DFT results

Formula & Space group & System & Theory & Calculated E_g [eV] \\
\hline
Pb₂SnS₃ & Immm & (100) surface, t_film = 8.3 Å & TPSS & 1.24 \\
zinc perrhenate & P3̄m1 & freestanding sheet, 2 ML & r2SCAN+D3(BJ) & 4.34 \\
Rb₂PdBr₄Cl₂ & I4/mmm & (101) surface, t_film = 5.9 Å & r²SCAN & 1.15 \\
sodium nickel dioxide & Pmmn & (100) surface, t_film = 5.6 Å & GGA-PBEsol & 0.00 \\